First-principles data

r2SCAN+rVV10 run on orthorhombic ZrO₂ (space group Pbca, antipolar), clamped to the polar phase's (011) plane at +1% biaxial strain, in its own lowest orientation finished: mean Zr charge state from Bader partitioning, positive for electron loss = 2.69 e, mean O charge state from Bader partitioning, positive for electron loss = -1.35 e
r2SCAN+rVV10 run on antipolar orthorhombic (Pbca) ZrO2 with S on 3.12% of the anion sites, stress-free, Zr32O62S2 cell finished: mean Zr charge state from Bader partitioning, positive for electron loss = 2.67 e, mean O charge state from Bader partitioning, positive for electron loss = -1.34 e, mean S charge state from Bader partitioning, positive for electron loss = -1.13 e